DFT results

the aqueous In(OH)F(H2O)-OIn(OH)2(H2O) + H3PO4 reaction (In–O cleavage, In2O3 cluster model) (3 further explicit waters, etchant at 1 mol/L, a path on which the metal first binds the new group) was studied in LC-ωPBE-D3(BJ)/SMD//B3LYP-D4 (remark: this method missed its lab check; the change with temperature is unreliable; the metal has fewer neighbors than in many solids, so may react far more easily than its film; the metal may hold too few waters; ωB97M-V's barriers on metals are below measured ones; forms with a further bridge, which can be much lower, were left out), where its decadic logarithm of the Eyring–Polanyi rate per bond in s⁻¹ at 80 °C with etchant at 1 mol dm⁻³ equals 5.7 and its decadic logarithm of the Eyring–Polanyi rate per bond in s⁻¹ at 160 °C with etchant at 1 mol dm⁻³ equals 6.8.
Within r2SCAN ΔSCF on r2SCAN+rVV10 geometries, a Xe atom (bonded to 2 F) of intact adsorbed XeF2 on HfO2(-111) (monoclinic, fluorinated, F coverage 18.3 nm⁻²) (coverage 0.76 per nm²) (remark: not checked against measurements; the surface is metastable, as it has a lower form; a bond of the surface opens) is found to have an initial-state part of BE(Xe 3d5/2) − BE(3d5/2 of Xe bonded to 2 F in XeF2 gas) of 1.66 eV.
Within optB86b-vdW on r2SCAN geometries, Cr migration by the vacancy mechanism in Os (P63/mmc) (on Os's site, paired with a vacancy of Os) is found to have a μ(Cr) in the lowest-energy state of 0 μB.
Within HSE06//r2SCAN+rVV10, the reaction OH(surface) + 1/2 F2(g) → F(surface) + 1/2 O2(g) + 1/2 H2(g) on Ge(100)-(2×1), with one OH and one H on each dimer, and every OH on the same side of the row, after replacing 0.8 OH per nm² by F (1.28 nm² cell) (remark: r2SCAN+rVV10 missed its lab check on metals) is found to have a mean ΔE_rxn from zero up to this coverage of -0.58 eV.
Within HISS + one-dimensional multiphonon theory with HSE06 coupling, a missing Sr atom (V_Sr) in tetragonal STO (net spin 1 μB at charge -1 and 0 μB at charge -2) (remark: one charge is never the lowest (negative U); depends on the cell's size; may include a distortion of the host itself; from an extrapolated curve; other routes probably dominate; such values missed their lab check badly, and real capture can be far faster) is found to have a direct multiphonon hole capture cross-section at 300 K, charge state -2 of 4.4e-16 cm².
Within r2SCAN+rVV10//rev-vdW-DF2, the reaction MoOCl4* → MoOCl3* + Cl* on Si-terminated tetragonal MoSi2(112) precovered with 7.3 H per nm² (1.24 nm² cell) (remark: the same calculation in rev-vdW-DF2 missed its lab check on clean surfaces' barriers; the layer rearranges into a higher form than its reference, and a lower one may exist; the saddle has no imaginary mode on a rigid slab; the surface itself rearranges) is found to have an activation energy from the adsorbed reactant of 0.13 eV.
the reaction Rh(CH2CHCHCH2)(Cp)* → Rh(cyclo[CCHCHCHCH])(CH2CHCHCH2)* + H* on Rh(111) precovered with 10.2 O per nm² (1.57 nm² cell) was studied in optB88-vdW//rev-vdW-DF2 (remark: the same calculation in rev-vdW-DF2 missed its lab check on clean surfaces' barriers; an adsorbate's ring lies on the surface, and has nearly left its metal; only an estimate, as no saddle converged), where its activation energy from the adsorbed reactant equals 0.81 eV.
Within r2SCAN meta-GGA, Hf-site Y next to a H interstitial (Y_Hf–H_i) in HfZrO4 (HZO) (Pc, #7) (polar orthorhombic phase, Hf and Zr in alternate (001) planes, charge -2) is found to have a Bader charge on a single O atom at 2.8 Å from the defect centre of -1.36 e, a Bader charge on a single O atom at 3.1 Å from the defect centre of -1.34 e, an O Bader charge (mean of 2 atoms, 3.2 Å from defect centre) of -1.34 e, a Bader charge on a single O atom at 3.3 Å from the defect centre of -1.35 e, an O Bader charge (mean of 3 atoms, 3.4 Å from defect centre) of -1.35 e and a Bader charge on a single O atom at 4.2 Å from the defect centre of -1.30 e.
Al-site B next to Al-site Mg (B_Al–Mg_Al) in 2H-aluminum nitride (charge 0, spin 1/2, about Cs symmetry, nucleus: Al with 4 N at 1.87 to 1.90 Å, 1.9 Å from the atom with the most spin) was studied in DD-PBE0 on HSE06 geometries, where its ²⁷Al quadrupolar coupling constant equals 4.78 MHz and its Voronoi spin population of the atom equals 0.003 electrons.
A Zn atom (bonded to 4 O at 1.88 to 2.05 Å; 2.5 Å from the defect's centre; 0.6 Å into the amorphous InGaZnO4 from the interface) at interstitial H (charge +1; 0.6 Å into the amorphous SiO2 from the interface) in a stack of amorphous SiO2/amorphous InGaZnO4 heterostructure was studied in r2SCAN ΔSCF on HSE06 geometries (remark: atoms' shifts narrowly missed their lab check; one small model of the interface), where its Zn 2p core-level shift relative to the same atom in the defect-free structure equals 1.10 eV.
Within HSE06 hybrid DFT, Ge on Si's site next to interstitial Si in diamond cubic Si (Fd-3m) (net spin 0 μB at charge +2 and 1 μB at charge +1) (remark: one charge is never the lowest (negative U); such barriers missed their lab check, and real ones can be far lower) is found to have a classical thermal barrier for hole capture from the 1D configuration-coordinate model, starting charge state +1 of 0.10 eV.
the product complex for the gas-phase abstraction reaction RuOF4 + GeH3 → RuOF3 + GeH3F (doublet) was studied in r2SCAN-D4//ωB97X-D3(BJ) (remark: not checked against measurements), where its H − H(separated reactants) at 298 K equals -264.6 kJ/mol.
The band of the scissor of NH2 bonded to Hf and Si (mixed with the scissor of NH2 bonded to Si; one mode per cell) at the reacting site after the step N-H* + Hf(NMe2)4 → N-Hf(NMe2)3* + HNMe2 on (10-10) face of beta-Si3N4 carrying 4.5 NH2 sites and 4.5 NH sites per nm² (1.3 nm² cell) was studied in DFT (PBEsol) (remark: such values missed their lab check in r2SCAN+rVV10; the product may have lower forms), where its ν̃_harm equals 1511 cm-1.
Within optB88-vdW//rev-vdW-DF2, the elementary step Ru(dmbd)(CO)3* → Ru(CO)3* + dmbd* on NH-precovered Ru(0001) (7.5 NH/nm²) (1.59 nm² cell, dmbd: 2,3-dimethylbutadiene) (remark: the same calculation in rev-vdW-DF2 missed its lab check on clean surfaces' barriers; the layer has a lower arrangement that the search missed; a lower path may have been missed; only an estimate, as no saddle converged) is found to have a transition-state energy referenced to the vapour-phase reactant of -1.66 eV.
Within r2SCAN meta-GGA, interstitial Ni in amorphous Nb2O5 (mean over cells' lowest sites) (remark: not checked against measurements; a learned potential made the glass) is found to have a trap level E_t − E_v (+2/+3) of 1.05 eV.
A Zn atom (with a share of the trapped electrons; neighbours O at 1.97, 2.02 and 2.18 Å; nearest metal Zn at 2.45 Å; 1.6 Å from the defect) at an O vacancy with one H 3.9 Å away (charge -1; as H on metal; the missing O was bonded to 1 Ga and 3 Zn; the metals nearest to the vacant site are Zn at 1.5 Å, Zn at 1.6 Å, Zn at 1.8 Å, Zn at 2.0 Å and Zn at 3.3 Å) in non-crystalline Ga-Zn oxide of metal composition Ga:Zn = 1:2 was studied in r2SCAN meta-GGA (remark: such values missed their lab check; a learned potential made the glass; metals trap two of the electrons, and in HSE06 such forms are almost never as stable as charge +1), where its ⁶⁷Zn NQCC (C_Q) equals -20.9 MHz and its EFG asymmetry parameter η equals 0.78.
Within r2SCAN meta-GGA, He trapped at a vacancy in Ta (Im-3m) (vacancies in equilibrium, under 1 bar of He, if no compound forms) (remark: not checked against measurements) is found to have a log10 of the helium solubility (atoms per host atom) at 100 °C of -72.7, a log10 of the helium solubility (atoms per host atom) at 400 °C of -42.7 and a log10 of the helium solubility (atoms per host atom) at 800 °C of -28.7.
Within rev-vdW-DF2, the reaction Al(C2H5)2(dmap)* → Al(C2H5)(dmap)* + C2H5* on Al/Cu-terminated η2-CuAl(001) (axes b < c < a) (dmap: 1-dimethylamino-2-propoxide) (remark: this method puts whole depositions too far uphill) is found to have a surface reaction energy ΔE, each adsorbate in its own cell of -0.25 eV.
the transition state of the gas-phase ligand exchange Ni(CH2CHCH2)Cp + SiH2I2 → NiCpI + SiH2ICH2CHCH2 (singlet path, step 1 of 2) was studied in ωB97X-D3(BJ), where its Ni–C distance (bond broken in the reaction) equals 1.94 Å, its Mayer bond order of the Ni–C bond broken in the reaction equals 1.01, its Si–I distance (bond broken in the reaction) equals 2.51 Å, its Mayer bond order of the Si–I bond broken in the reaction equals 0.88, its Ni-I internuclear distance for the bond formed in going from reactants to products equals 2.48 Å and its Ni-I MBO (bond formed on reaction) equals 0.62.
Within PW6B95-D3(BJ)//ωB97X-D3(BJ), the gas-phase ligand exchange MoO2I2 + Al(C2H5)3 → MoO2(C2H5)I + Al(C2H5)2I (remark: not checked against measurements; the saddle lies below the separated products) is found to have an activation enthalpy ΔH‡ at 298 K for the singlet pathway from isolated reactants of -53.6 kJ/mol.
Within harmonic transition-state theory on r2SCAN+rVV10//rev-vdW-DF2, the reaction Mo(CH2CHCH2)Cp(CO)2* → Mo(CH2CHCH2)Cp(CO)* + CO* on Mo(110) precovered with 4.6 O per nm² (1.75 nm² cell) (remark: the same calculation in rev-vdW-DF2 missed its lab check on clean surfaces' barriers; may be too fast, as any rise to the separated fragments isn't counted) is found to have a log₁₀ of the forward rate constant k_f (s⁻¹) at 200 °C of 8.1, a log₁₀ of the forward rate constant k_f (s⁻¹) at 300 °C of 8.9 and a log₁₀ of the forward rate constant k_f (s⁻¹) at 400 °C of 9.5.
A C atom (bonded to 3 H and C) of intact adsorbed EtOH on hydroxylated (1-102) surface of α-Al2O3 with OH coverages of 4.1 nm⁻² (terminal) and 4.1 nm⁻² (bridging) (coverage 0.82 per nm²) was studied in HSE06 ΔSCF on r2SCAN+rVV10 geometries, where its binding energy E_b of the carbon 1s level with respect to the vacuum level of the surface without adsorbates (calibrated to one measured line) equals 290.35 eV.
Within r2SCAN meta-GGA, substitutional La_Hf in the TiN(001)-electrode/a-HfO2/TiN(001)-electrode stack (5.4 Å from the electrode's outer plane at interface 1, in the amorphous HfO2, at a site bonded to 6 O, 8.6×10¹³ per cm²) (remark: one site in one model; not checked against measurements) is found to have an E_form at the electrode E_F vs. dhcp La and hcp Hf of 0.65 eV.
Within rev-vdW-DF2, the dissociation step cyclo[C(CH2CH3)(SiCl2)CHCHCHCH]_ads → CpEt_ads + SiCl2_ads on the CoSi2(110) slab with Co and Si in its terminating layer (remark: not checked against measurements) is found to have a surface reaction energy ΔE, each adsorbate in its own cell of 0.10 eV.